Crystal, Space group, System, Theory, Result
GdAlO3 perovskite, Pnma, "(001) surface, ending in 2 O over O", DFT (r2SCAN), height of occupied surface states above the valence-band maximum (VBM) 0.45 eV; onset of empty surface states below the bulk CB edge 0.47 eV; mean in-plane tensile surface stress 3.5 N/m
Sr3Fe2O5 (strontium iron oxide), "Immm, no. 71", "(001) face, outermost layer O, subsurface Sr", r2SCAN+U, height of occupied surface states above the valence-band maximum (VBM) 0.10 eV; mean in-plane tensile surface stress 1.8 N/m